Calculated properties

## tetragonal BaMnNiAs$_2$ (No. 119), moments aligned ↑↑↓
DFT-PBEsol results
magnetization M: 0.19 μB/atom

## hexagonal MoFe$_5$ (No. 189)
EAM (force field) results
lowest zone-center optical phonon frequency (negative if imaginary): 75.38 1/cm

## monoclinic Sr$_2$Fe$_2$CP$_2$ (No. 12)
optB88-vdW results
remark: doubtful: it includes the strain energy of another functional's geometry
E$_f$: -0.73 eV atom⁻¹

## cubic Mn$_4$Rh$_4$Ir$_3$RuSi$_4$ (No. 215)
DFT-r2SCAN results
magnetization M: 1.19 μB/atom

## Y3Ga2SnGe (Cm)
DFT-PBEsol results
atomic volume: 22.6 A^3/atom

## orthorhombic ordered CuGa$_{0.5}$Al$_{0.5}$Se$_2$ (No. 39)
PET-OMat-S (machine-learned potential) results
compression modulus: 60 GPa

## monoclinic NiPd$_7$B$_4$ (No. 8), -2.4% uniaxial strain parallel to [001]
DFT-r2SCAN results
maximum distance from Ni to its first-shell neighbors: 1.982 Å
average lateral strain: 0.856 %

## MnS2 (P-3m1), +2.4% biaxial strain in the (0001) plane
PBEsol+DMFT results
largest long-lived d-shell local moment in the paramagnetic state: 2.913 Bohr magnetons
highest instantaneous on-site magnetic moment of the d electrons: 3.188 Bohr magnetons

## tetragonal Lu$_3$O$_4$At (No. 123)
DFT-PBEsol results
E$_f$: -3.12 eV atom⁻¹

## AgFe2GaTe4 (Fmm2)
DFT-HSE06 results
remark: not the ground state
magnetization M: 1.00 μB/atom

## monoclinic SrCF (No. 12), -4.5% (001) biaxial strain, out-of-plane dimension fixed
HSEsol results
computed smallest direct gap: 4.991 eV

## rhombohedral Fe$_2$IrB$_3$ (No. 155)
DFT-HSE06 results
remark: without LO-TO splitting
ω$_{max}$(Γ): 685 1/cm